Task: estimate the PET-OMat-S (machine-learned potential) result for MnFePd3Ni3 (space group P-4m2) (-2% biaxial strain in the (001) plane).
Answer: energy difference ΔE with respect to the unstrained lattice 7.506 meV/atom and mean in-plane stress σ∥ (positive = tensile) -4.841 GPa

Q: What does MACE-MPA-0 (machine-learned potential) give for CoNi3Si8 (space group Cmmm) (+2% biaxial strain in the (001) plane)?
A: The energy difference ΔE with respect to the unstrained lattice is 8.018 meV/atom and the mean in-plane stress σ∥ (positive = tensile) is 4.577 GPa.

Task: estimate the MEAM (force field) result for wurtzite AlN (space group P63mc) ((0001) biaxial strain, ε = +0.75%).
Answer: energy difference ΔE with respect to the unstrained lattice 1.283 meV/atom and mean in-plane stress σ∥ (positive = tensile) 2.577 GPa

Task: estimate the GGA-PBE result for tetragonal BaTiO3 (space group P4mm) (+0.8% uniaxial deformation along [001]).
Answer: energy difference ΔE with respect to the unstrained lattice 0.062 meV/atom and uniaxial tensile stress (negative in compression) 0.383 GPa

Q: What does GGA-PBE give for lead titanium oxide (PbTiO3) (space group R3m) (-1% uniaxial deformation along [0001])?
A: The energy difference ΔE with respect to the unstrained lattice is 0.673 meV/atom and the uniaxial tensile stress (negative in compression) is -1.620 GPa.

Task: estimate the PET-MAD-S 1.6 (machine-learned potential) result for a free-standing 2D crystal of Hf2 S2 Se4 Ta1 (biaxial in-plane strain ε = +0.75%).
Answer: energy difference ΔE with respect to the unstrained lattice 1.191 meV/atom and mean in-plane stress (σxx + σyy)/2 (negative in compression) 0.651 N/m

Task: estimate the PET-MAD-S 1.6 (machine-learned potential) result for Ge3HfO8 (space group Immm) (+0.75% uniaxial strain along [010]).
Answer: energy difference ΔE with respect to the unstrained lattice 0.681 meV/atom and uniaxial tensile stress (negative in compression) 2.765 GPa

Task: estimate the GGA-PBE result for As1 Cd2 Cl1 (space group P3m1) ((0001) biaxial strain, ε = +1%).
Answer: energy difference ΔE with respect to the unstrained lattice 1.468 meV/atom and mean in-plane stress σ∥ (positive = tensile) 0.741 GPa

Task: estimate the GGA-PBEsol result for Ga3AlN4 (space group Pm) (-2.25% biaxial strain in the (001) plane, other dimensions held).
Answer: energy difference ΔE with respect to the unstrained lattice 17.34 meV/atom and mean in-plane stress σ∥ (positive = tensile) -11.41 GPa

Task: estimate the PET-MAD-S 1.6+D3(BJ) (machine-learned potential) result for C2 Si1 Ti1 (space group P63mc) ((11-20) biaxial strain, ε = -1.6%).
Answer: energy difference ΔE with respect to the unstrained lattice 7.538 meV/atom and mean in-plane stress σ∥ (positive = tensile) -6.532 GPa

Q: What does rev-vdW-DF2 give for α-GeS (-1% uniaxial deformation along [010])?
A: The energy difference ΔE with respect to the unstrained lattice is 0.306 meV/atom and the uniaxial tensile stress (negative in compression) is -0.539 GPa.

Task: estimate the GGA-PBE result for iridium cobalt silicide (IrCoSi2) (space group P21) (uniaxial strain ∥ [001]: +2.4%, transverse dimensions constant).
Answer: energy difference ΔE with respect to the unstrained lattice 5.886 meV/atom and uniaxial tensile stress (negative in compression) 6.198 GPa

Q: What does EAM (force field) give for TiCo2Ta intermetallic (space group P4/mmm) (+1.2% [001]/[110] shear strain)?
A: The energy difference ΔE with respect to the unstrained lattice is 0.513 meV/atom and the τ is 0.990 GPa.

Task: estimate the PET-OMAD-S (machine-learned potential) result for chalcopyrite CuInSe2 (space group I-42d) (uniaxial strain ∥ [001]: +2%, transverse dimensions constant).
Answer: energy difference ΔE with respect to the unstrained lattice 2.205 meV/atom and uniaxial tensile stress (negative in compression) 1.463 GPa

Task: estimate the MACE-MPA-0 (machine-learned potential) result for barium iron oxide (BaFeO3) (space group Pm-3m) (+2.25% [001]/[110] shear strain).
Answer: energy difference ΔE with respect to the unstrained lattice 1.673 meV/atom and τ 1.824 GPa

Task: estimate the SevenNet-0 (machine-learned potential) result for 2H-AuAlO2 ((0001) biaxial strain, ε = +1%).
Answer: energy difference ΔE with respect to the unstrained lattice 1.999 meV/atom and mean in-plane stress σ∥ (positive = tensile) 2.751 GPa

Q: What does GGA-PBEsol give for Zr2GeSiO8 (space group I-4) (-3% biaxial strain in the (001) plane)?
A: The energy difference ΔE with respect to the unstrained lattice is 28.48 meV/atom and the mean in-plane stress σ∥ (positive = tensile) is -15.42 GPa.

Task: estimate the SevenNet-0 (machine-learned potential) result for Cr2 Sb1 Te1 (space group P-6m2) ((0001) biaxial strain, ε = +1.2%).
Answer: energy difference ΔE with respect to the unstrained lattice 1.373 meV/atom and mean in-plane stress σ∥ (positive = tensile) 0.849 GPa

Q: What does revPBE give for CdZn5O6 (space group Cm) (+2.4% biaxial strain in the (100) plane, other dimensions held)?
A: The energy difference ΔE with respect to the unstrained lattice is 12.93 meV/atom and the mean in-plane stress σ∥ (positive = tensile) is 6.319 GPa.

Q: What does GGA-PBEsol give for CdHgS2 (space group P3m1) (+2% uniaxial strain along [11-20], other dimensions held)?
A: The energy difference ΔE with respect to the unstrained lattice is 2.336 meV/atom and the uniaxial tensile stress (negative in compression) is 1.663 GPa.

Q: What does PET-MAD-S 1.6 (machine-learned potential) give for N2 S1 Zr2 (space group P63/mmc) (uniaxial strain ∥ [1-100]: +3%, transverse dimensions constant)?
A: The energy difference ΔE with respect to the unstrained lattice is 9.856 meV/atom and the uniaxial tensile stress (negative in compression) is 7.109 GPa.

Q: What does PET-MAD-S 1.6 (machine-learned potential) give for β-Ti3Au (space group Pm-3n) ((001) biaxial strain, ε = +0.8%)?
A: The energy difference ΔE with respect to the unstrained lattice is 1.768 meV/atom and the mean in-plane stress σ∥ (positive = tensile) is 2.130 GPa.

Q: What does r²SCAN give for ordered In0.5Al0.5P (space group P-4m2) (uniaxial strain ∥ [001]: +2%, transverse dimensions constant)?
A: The energy difference ΔE with respect to the unstrained lattice is 3.223 meV/atom and the uniaxial tensile stress (negative in compression) is 2.253 GPa.

Task: estimate the GFN1-xTB (tight binding) result for ordered Si0.5Ge0.25Sn0.25 (space group R3m) (+1.6% uniaxial deformation along [1-100]).
Answer: energy difference ΔE with respect to the unstrained lattice 1.555 meV/atom and uniaxial tensile stress (negative in compression) 1.231 GPa